Calculated properties

Calculations on W2V2S5Te3 [Pm] (-0.75% (100) biaxial strain) with PBEsol+DMFT yield a largest lasting moment of a d shell in the paramagnet of 0.435 μB, a largest instantaneous moment of a d shell of 1.883 μB and a mass enhancement of the quasiparticles of 1.248. Calculations on ScTaNi4Ga2 [P-6m2] with PBEsol+DMFT yield a largest lasting moment of a d shell in the paramagnet of 0.041 μB, a largest instantaneous moment of a d shell of 1.030 μB and a mass enhancement of the quasiparticles of 1.138. Calculations on ZrNi5As [P4/mmm] with PBEsol+DMFT yield a largest lasting moment of a d shell in the paramagnet of 0.057 μB, a largest instantaneous moment of a d shell of 1.022 μB and a mass enhancement of the quasiparticles of 1.280. With PBEsol+DMFT, we obtain for CoPt2Ni5 [I4/mmm] (-0.75% uniaxial deformation along [001]) a largest lasting moment of a d shell in the paramagnet of 1.588 μB and a largest instantaneous moment of a d shell of 1.860 μB. Calculations on Cs2TlCrF6 [Fm-3m] with PBEsol+DMFT yield a largest lasting moment of a d shell in the paramagnet of 2.934 μB and a largest instantaneous moment of a d shell of 3.020 μB. With PBEsol+DMFT, we obtain for MnCo2InN [P4/mmm] (-1.6% uniaxial strain along [001]) a largest lasting moment of a d shell in the paramagnet of 2.515 μB and a largest instantaneous moment of a d shell of 2.938 μB. With PBEsol+DMFT, we obtain for SrCu3O4 [Pm-3n] (on the lattice of CaCu3O4) a largest lasting moment of a d shell in the paramagnet of 0.803 μB and a largest instantaneous moment of a d shell of 0.926 μB. Calculations on Mn2Fe5Pt3 [P2/m] (using the Mn2Fe5Ni3 cell parameters) with PBEsol+DMFT yield a largest lasting moment of a d shell in the paramagnet of 1.040 μB, a largest instantaneous moment of a d shell of 2.066 μB and a mass enhancement of the quasiparticles of 1.788. With PBEsol+DMFT, we obtain for FeCoSi [P3m1] a largest lasting moment of a d shell in the paramagnet of 2.351 μB and a largest instantaneous moment of a d shell of 2.598 μB. With PBEsol+DMFT, we obtain for Fe5Sn [P-3m1] (-4.5% biaxial strain in the (0001) plane) a largest lasting moment of a d shell in the paramagnet of 2.123 μB and a largest instantaneous moment of a d shell of 2.479 μB. With PBEsol+DMFT, we obtain for CrPt12Zn3 [P4/mmm] a largest lasting moment of a d shell in the paramagnet of 3.458 μB and a largest instantaneous moment of a d shell of 3.722 μB. With PBEsol+DMFT, we obtain for MgCo3V4O12 [Im-3] a largest lasting moment of a d shell in the paramagnet of 2.794 μB and a largest instantaneous moment of a d shell of 2.847 μB. With PBEsol+DMFT, we obtain for YMn2PbSi [I4mm] (using the YMn2GeSi cell parameters) a largest lasting moment of a d shell in the paramagnet of 1.753 μB and a largest instantaneous moment of a d shell of 2.494 μB. With PBEsol+DMFT, we obtain for HfMoS3Te [P3m1] a largest lasting moment of a d shell in the paramagnet of 0.462 μB, a largest instantaneous moment of a d shell of 1.923 μB and a mass enhancement of the quasiparticles of 1.147. With PBEsol+DMFT, we obtain for IrCo2RuSi4 [Pmmm] (at 15 GPa) a largest lasting moment of a d shell in the paramagnet of 0.133 μB, a largest instantaneous moment of a d shell of 1.366 μB and a mass enhancement of the quasiparticles of 1.165. Calculations on NbNi2Si2 [I4/mmm] with PBEsol+DMFT yield a largest lasting moment of a d shell in the paramagnet of 0.112 μB, a largest instantaneous moment of a d shell of 1.742 μB and a mass enhancement of the quasiparticles of 1.171. With PBEsol+DMFT, we obtain for BaFePdP2 [F222] (using the BaFeNiP2 cell parameters) a largest lasting moment of a d shell in the paramagnet of 0.705 μB, a largest instantaneous moment of a d shell of 1.869 μB and a mass enhancement of the quasiparticles of 1.501. With PBEsol+DMFT, we obtain for HfTi2Cr2N5 [R-3m] (remark: not the ground state) a largest lasting moment of a d shell in the paramagnet of 1.785 μB and a largest instantaneous moment of a d shell of 2.365 μB. Calculations on V4ZrS10 [P-3m1] (using the Hf4ZrS10 cell parameters) with PBEsol+DMFT yield a largest lasting moment of a d shell in the paramagnet of 1.105 μB, a largest instantaneous moment of a d shell of 1.957 μB and a mass enhancement of the quasiparticles of 2.077. Calculations on PdAgCuO4 [Imma] (-1% biaxial strain in the (001) plane) with PBEsol+DMFT yield a largest lasting moment of a d shell in the paramagnet of 0.452 μB, a largest instantaneous moment of a d shell of 1.137 μB and a mass enhancement of the quasiparticles of 2.037. With PBEsol+DMFT, we obtain for AgCrP2S6 [P2/c] (+2.4% uniaxial strain along [001], other dimensions held) (remark: not the ground state) a largest lasting moment of a d shell in the paramagnet of 3.170 μB and a largest instantaneous moment of a d shell of 3.372 μB. With PBEsol+DMFT, we obtain for La4CuO7 [C2/m] (at 10 GPa) a largest lasting moment of a d shell in the paramagnet of 0.100 μB, a largest instantaneous moment of a d shell of 0.751 μB and a mass enhancement of the quasiparticles of 1.432. With PBEsol+DMFT, we obtain for PtCo2PdNi4 [Pmmm] (+0.5% uniaxial deformation along [100]) a largest lasting moment of a d shell in the paramagnet of 1.519 μB, a largest instantaneous moment of a d shell of 1.854 μB and a mass enhancement of the quasiparticles of 3.228. Calculations on KCuF6 [R-3] with PBEsol+DMFT yield a largest lasting moment of a d shell in the paramagnet of 0.000 μB and a largest instantaneous moment of a d shell of 1.107 μB.